DFT results

NaAgAl2F8 (Amm2) | r2SCAN meta-GGA | E$_{f}$: -3.29 eV/atom
VO$_{2}$ (vanadium(IV) oxide) (Pbca) | r2SCAN meta-GGA | E$_{f}$: -2.61 eV/atom; vs measured: V2O4 (P21/c): formation enthalpy = -342 kcal/mol, or -2.47 eV/atom (298 K)
Ba2 Cd2 H1 Nd2 (I4/mmm) | r²SCAN+rVV10 | E$_{f}$: -0.32 eV/atom
Ba7CuNb16O48 (Pm) | r²SCANh | E$_{f}$: -3.03 eV/atom
Eu$_{4}$N$_{4}$Zr (R$\bar{3}$m) | r2SCAN meta-GGA | E$_{f}$: -1.33 eV/atom
CuSb$_{2}$Te (P$\bar{3}$m1) | r²SCAN+D4 | E$_{f}$: -0.02 eV/atom
A15 IrMo$_{3}$ | DFT (PBEsol) | E$_{f}$: -0.10 eV/atom
NaS$_{3}$SiSr$_{3}$ (I$\bar{4}$3m) | r2SCAN meta-GGA | E$_{f}$: -1.81 eV/atom
CaO$_{4}$ScTb (P2$_{1}$2$_{1}$2$_{1}$) | r2SCAN meta-GGA | E$_{f}$: -3.65 eV/atom
C$_{27}$HfV$_{26}$ (Fm$\bar{3}$m) | r2SCAN meta-GGA | E$_{f}$: -0.53 eV/atom
AlSb$_{3}$ (P6$_{3}$mc) | r²SCAN+rVV10 | E$_{f}$: 0.07 eV/atom
Co$_{12}$GaN$_{3}$Zn$_{3}$ (R$\bar{3}$m) | r2SCAN meta-GGA | E$_{f}$: -0.01 eV/atom
RhTeY (F$\bar{4}$3m) | r²SCAN+rVV10 | E$_{f}$: -1.25 eV/atom
As$_{2}$Co$_{2}$Ga$_{9}$LiNi$_{6}$ (P2/m) | DFT (PBEsol) | E$_{f}$: -0.37 eV/atom
IrO$_{6}$Y$_{3}$ (R$\bar{3}$) | HSE06 hybrid DFT | E$_{f}$: -2.94 eV/atom
Ca$_{6}$HMg$_{6}$Pd$_{6}$ (P$\bar{6}$), non-spin-polarized | r2SCAN meta-GGA | E$_{f}$: -0.57 eV/atom
KN$_{3}$Th$_{2}$ (P$\bar{3}$m1) | r2SCAN meta-GGA | E$_{f}$: -1.45 eV/atom
InN$_{4}$Zr$_{4}$ (I4/mmm) | r2SCAN meta-GGA | E$_{f}$: -1.56 eV/atom
O$_{11}$P$_{2}$Si$_{3}$ (P$\bar{3}$c1) | r²SCAN+rVV10 | E$_{f}$: -2.72 eV/atom
Dy1 Ni2 P2 (I4/mmm) | r2SCAN meta-GGA | E$_{f}$: -1.11 eV/atom
K$_{4}$Nb$_{9}$O$_{16}$ (Fmm2) | r2SCAN meta-GGA | E$_{f}$: -2.50 eV/atom
Mg$_{2}$N$_{3}$Ti$_{4}$ (R$\bar{3}$m) | r2SCAN meta-GGA | E$_{f}$: -1.33 eV/atom
AlMn$_{3}$ (Fm$\bar{3}$m) | r2SCAN meta-GGA | E$_{f}$: -0.16 eV/atom
Pb$_{31}$Se$_{32}$Te (C2/m) | HSEsol | E$_{f}$: -0.56 eV/atom